| Crystal | Space group | Case | Functional | Remark | Result |
|---|---|---|---|---|---|
| Ti5HfCN5 | P3m1 | - | PET-OMAD-S (machine-learned potential) | - | Voigt–Reuss–Hill shear modulus 165.1 GPa; Young's modulus (Voigt–Reuss–Hill average) 407.9 GPa; elastic constant C11 465.6 GPa; elastic constant C12 134.9 GPa; elastic constant C13 171.6 GPa; elastic constant C33 428.6 GPa |
| SrGa2HfO6 | Imm2, #44 | - | r²SCAN | - | calculated band gap 3.84 eV |
| La4Mn3NiSi4 | Pmm2, #25 | - | GGA-PBEsol | - | mass per unit volume 6.339 g/cm³; mean NN distance 2.574 Å; unit-cell parameter a 4.062 Å; b lattice parameter 8.112 Å; c-axis length 7.088 Å; average nearest-neighbor distance at the 4-coordinate Ni site 2.346 Å |
| Cs2Se (dicesium selenide) | P2_1/c, #14 | - | PET-OMAD-S (machine-learned potential) | - | volume per atom 42.3 Å³ per atom |
| ordered Cd0.8Hg0.2Se | P3m1, #156 | (0001) biaxial strain, ε = +1.2% | r²SCAN | - | volume per atom 29.5 Å³ per atom |
| SmY2O4Cl | P4/mmm, #123 | - | SevenNet-0 (machine-learned potential) | - | formation enthalpy -3.25 eV per atom |
| Mg2ZnSTe2 | P3m1 | - | GGA-PBE | - | conduction-band effective mass 0.16 mₑ |
| TaWCo4 | F-43m, #216 | FM spin arrangement | GGA-PBE | - | formation enthalpy -0.09 eV per atom |
| InGaSe2 | - | sheet | HSEsol | - | calculated E_g (direct) 2.346 eV |
| fluorite-type Al2Cu | Fm-3m | +3% biaxial strain in the (001) plane | GGA-PBEsol | without LO-TO splitting | top zone-centre optical mode 310 1/cm |
| CoNi2Cu | P4mm, #99 | (001) biaxial strain, ε = -3% | GGA-PBE | - | DOS near E_F (about ±0.2 eV) 1.132 states/eV per atom; ⟨v_F⟩ 2.572 10⁵ m/s; degree of spin polarisation around E_F -62.05 %; maximum spin magnetic moment on a single atom 1.689 μB; mean in-plane normal stress in the tension-positive convention -8.145 GPa |
| Ti2SiO6 | C2, #5 | -1% uniaxial strain parallel to [001] | GGA-PBEsol | - | unit-cell parameter a 9.142 Å; b lattice parameter 5.582 Å; c-axis length 5.877 Å; mass per unit volume 2.435 g/cm³; mean NN distance 1.712 Å; shortest bond length from Ti to its first coordination sphere 1.802 Å |
| AuIn2Sn2Sb | R3m, #160 | (0001) biaxial strain, ε = +1.2% | r²SCAN | - | (0001) out-of-plane strain -0.990 % |
| Hg3SeTe2 | Imm2, #44 | lattice fixed to that of Cd3SeTe2 | PET-MAD-S 1.6 (machine-learned potential) | without LO-TO splitting | top zone-centre optical mode 164 1/cm |
| Li4AgF5 | C2/m, #12 | (001) biaxial strain, ε = +0.75% | GGA-PBEsol | - | conduction-band effective mass 1.04 mₑ |
| Cu6S5Se | P3m1, #156 | - | GGA-PBEsol | - | formation enthalpy -0.19 eV per atom |